1. YScNi2Zn (Imm2): DFT (LDA) mean density of states in a window of roughly ±0.2 eV centred on EF 0.697 states/eV per atom
2. Y5CuTe4(110) surface (I4/m), 20.1 Å film: DFT (LDA) (remark: doubtful: the average over energy may be far from the value at the Fermi level itself, and can even change the other way) mean density of states in a window of roughly ±0.2 eV centred on EF 0.505 states/eV per atom
3. MoPt2Si2Ge(110) surface (Pmc21), 9.8 Å film: r²SCAN+D3(BJ)-ATM+SOC mean density of states in a window of roughly ±0.2 eV centred on EF 0.367 states/eV per atom
4. Ca3Ag2Zn (Cmmm): v2-sregTM mean density of states in a window of roughly ±0.2 eV centred on EF 0.795 states/eV per atom
5. Mg4IrPdIn2(11-20) surface (P-6m2), 9.2 Å film: DFT-HSE06 (remark: doubtful) mean density of states in a window of roughly ±0.2 eV centred on EF 0.392 states/eV per atom
6. Pt2AgB (P21/m), (110) surface, 12.5 Å film: AM05 mean density of states in a window of roughly ±0.2 eV centred on EF 0.305 states/eV per atom
7. Ti3C2O(010) surface (C2/m), 4.5 Å film: BEEF-vdW mean density of states in a window of roughly ±0.2 eV centred on EF 0.344 states/eV per atom
8. NbCu2(11-20) surface (P6/mmm), 10.6 Å film: optB86b-vdW mean density of states in a window of roughly ±0.2 eV centred on EF 0.780 states/eV per atom
9. Ir3Rh5(110) surface (P4/mmm), 7.6 Å film: HISS mean density of states in a window of roughly ±0.2 eV centred on EF 0.944 states/eV per atom
10. Ti3Rh2Pt2 (C2/m): r²SCAN+SOC mean density of states in a window of roughly ±0.2 eV centred on EF 0.698 states/eV per atom
11. ThIrSi3 (I4mm): TASK mean density of states in a window of roughly ±0.2 eV centred on EF 0.319 states/eV per atom
12. CaPd2Sn (Pna21), (100) surface, 3.7 Å film: DFT (LDA) mean density of states in a window of roughly ±0.2 eV centred on EF 0.577 states/eV per atom
13. V3Ru2Fe2(0001) surface (R-3m), 17.7 Å film: MVS (remark: doubtful) mean density of states in a window of roughly ±0.2 eV centred on EF 0.819 states/eV per atom, electron spin polarization in an energy window around EF -3.14 %, maximum spin magnetic moment on a single atom 2.916 Bohr magnetons
14. V8Cr(100) surface (I4/mmm), 4.4 Å film: HSE03 mean density of states in a window of roughly ±0.2 eV centred on EF 0.714 states/eV per atom
15. TiNb3C2P2 (P3m1): v2-sregTM mean density of states in a window of roughly ±0.2 eV centred on EF 0.275 states/eV per atom
16. PdAuAg4 (C2/m): DFT (LDA) mean density of states in a window of roughly ±0.2 eV centred on EF 0.269 states/eV per atom